First-principles data

Task: estimate the r2SCAN result for NbRuCo$_2$ in Amm2.
Answer: average DOS within approximately ±0.2 eV of the Fermi level 0.986 states/eV per atom

Task: estimate the r2SCAN-L result for WPt$_5$ in P$\bar{6}$2m.
Answer: average DOS within approximately ±0.2 eV of the Fermi level 1.094 states/eV per atom